With DD-r2SCAN, we obtain for a pair made of H in an interstitial position and S on the As site in cubic GaAs (lowest-energy configuration for each charge state) (remark: the pair may not be bound) a (0/2+) CTL above the VBM of 0.29 eV, a pressure coefficient of the energy separation from the VBM up to the (+2/0) level of -29 meV/GPa and a pressure coefficient of EC − ε(+2/0) of 142 meV/GPa.
With hybrid DFT (HSE06), we obtain for a pair made of Fe on the Ga site and F on the O site in β-Ga₂O₃ [C2/m] (lowest-energy configuration for each charge state) (remark: not checked against measurements) a (0/1+) CTL above the VBM of 3.01 eV, a pressure coefficient of the energy separation from the VBM up to the (+1/0) level of 15 meV/GPa and a pressure coefficient of EC − ε(+1/0) of 31 meV/GPa.
With DFT (r2SCAN), we obtain for W on the Al site in α-Al₂O₃ [R3̄c] (spin-polarized, total moment 0 μB at charge state +3 and 1 μB at charge state +2) (remark: a lower state was found; this method missed its lab check) a (2+/3+) CTL above the VBM of 1.69 eV and a (2+/3+) CTL below the CBM of 5.46 eV.
Calculations on a pair made of the F self-interstitial and a Ca monovacancy in cubic CaF₂ [Fm3̄m] (lowest-energy configuration for each charge state) with DFT (r2SCAN) (remark: not checked against measurements) yield a (2−/1−) CTL above the VBM of 1.22 eV, a pressure coefficient of the energy separation from the VBM up to the (-1/-2) level of 41 meV/GPa and a pressure coefficient of EC − ε(-1/-2) of 26 meV/GPa.
With hybrid DFT (HSE06), we obtain for a pair made of Lu on the Hf site and Lu on the Hf site in monoclinic HfO₂ [P2₁/c] (spin-polarized, total moment 1 μB at charge state +1 and 0 μB at charge state 0) (remark: the host itself traps this carrier about as well) a (0/1+) CTL above the VBM of 0.47 eV and a (0/1+) CTL below the CBM of 5.25 eV.
Calculations on interstitially incorporated Ga in amorphous Y₂O₃ (ground-state site in each structural model, averaged over models) with HSE06 on r2SCAN geometries (remark: not checked against measurements; a learned potential made the glass; a charge between them is left out, as it didn't stay on the guest) yield a (1+/3+) CTL above the VBM of 3.48 eV.
Calculations on a pair made of Sn on the Si site and Al on the Si site in quartz (SiO₂) [P3₂21] (spin-polarized, total moment 0 μB at charge state -1 and 1 μB at charge state -2) with HISS (remark: the same atoms are lower as another defect; the pair isn't bound at some charges; this method missed its lab check) yield a (2−/1−) CTL above the VBM of 8.23 eV and a (2−/1−) CTL below the CBM of 0.75 eV.
With hybrid DFT (HSE06), we obtain for Cl in an interstitial position in cubic La₂O₃ (remark: a lower state may be missing; r2SCAN misplaces the host's 4f levels; the host's gap may be too narrow; the guest may have taken a host atom's site; this method missed its lab check) a (1−/1+) CTL above the VBM of 1.26 eV and a (1−/1+) CTL below the CBM of 3.68 eV.
Calculations on interstitially incorporated Ag in amorphous Si₃N₄ (ground-state site in each structural model, averaged over models) with DFT (r2SCAN) (remark: not checked against measurements; a learned potential made the glass; the guest binds to a flaw of the glass in some cells; a charge between them is left out, as it didn't stay on the guest) yield a (1−/1+) CTL above the VBM of 1.90 eV.
Calculations on a pair made of a S substitutional and a Ga substitutional in diamond cubic Si [Fd3̄m] (spin-polarized, total moment 0 μB at charge state +1 and 1 μB at charge state 0) with DFT (r2SCAN) (remark: this method missed its lab check) yield a (0/1+) CTL above the VBM of 0.63 eV and a (0/1+) CTL below the CBM of 0.14 eV.
With DFT (r2SCAN), we obtain for Ni on Zn's site in wurtzite ZnO [P63mc] (net spin 3 μB at charge +1 and 2 μB at charge 0) (remark: this method missed its lab check) a (0/1+) CTL above the VBM of 0.55 eV and a (0/1+) CTL below the CBM of 0.71 eV. When ZnO (P63mc) is measured, the defect level below the conduction band is 0.036 eV (single crystal, for Ni, donor, Ni 7.0e17 cm-3, Hall effect vs temperature).
Calculations on vanadium on the Si site in sinoite (Si₂N₂O) (spin-polarized, total moment 1 μB at charge state 0 and 2 μB at charge state -1) with DFT (r2SCAN) (remark: this method missed its lab check) yield a (1−/0) CTL above the VBM of 2.93 eV and a (1−/0) CTL below the CBM of 2.69 eV.